Simulation summary

crystal; space group; system; functional; result; measured
ferroelectric NbLiO₃; R3c, no. 161; -; HSE06; calculated min. direct gap 5.173 eV; smallest direct gap = 3.8 eV (single crystal, optical absorption)
W3Ge; P4/mmm; -; HSE06; mean atomic volume 15.4 Å3/atom; -
SnPb₃S₄; C2/m, no. 12; +1.5% isotropic strain within the (001) plane; HSE03; calculated energy band gap 0.31 eV; -
Co3Al2Ge2; Immm; -; PBEsol; softest optical mode frequency at q = 0 (negative if unstable) 110.8 1/cm; -
LaCo2B2; I4/mmm; at 6 GPa; LDA; density of states N(E) averaged over approximately E_F ± 0.2 eV 0.409 states/eV per atom; -
Sn₂Cd₂AsSb₃; C2, no. 5; +3% [100] uniaxial strain, lateral dimensions fixed; r2SCAN; softest optical mode frequency at q = 0 (negative if unstable) 39.45 1/cm; -
Sb₂Sc₂SeS₃Te₂; Cm, no. 8; -; r2SCAN+D3(BJ); "harmonic mean of the directional hole effective masses 0.536 m0; frequency of the highest optical mode at Γ in the computed cell 293.1 1/cm; mixing energy relative to SbScSe₂Te and SbScS₂Te in the Cm structure 18.84 meV/atom"; -
Zn₃MgO₄; Cmmm, no. 65; -; PET-OMat-S (machine-learned potential); "mean κ_lat (T = 300 K) 5.729 W m⁻¹ K⁻¹; isotopically pure lattice thermal conductivity κ_pure at 300 K, averaged over x, y and z 5.778 W m⁻¹ K⁻¹"; -
V₂WN; C2/m, no. 12; -; WC; "density of states N(E) averaged over approximately E_F ± 0.2 eV 0.736 states/eV per atom; Fermi velocity averaged over the Fermi surface 3.614 10⁵ m/s"; -
GaMo₂; I4/mmm, no. 139; -; PET-MAD-S 1.6 (machine-learned potential); heat of formation -0.07 eV/atom; -
HgCd₇Te₈; P3m1, no. 156; -; PBEsol; "harmonic mean of the directional hole effective masses 0.126 m0; G_Hill 13.69 GPa; modulus of elasticity (Hill average) 36.97 GPa; C11 60.66 GPa; C12 34.29 GPa"; -
Sc₂O; P3̄m1, no. 164; -; MS-PBEl; heat of formation -1.90 eV/atom; -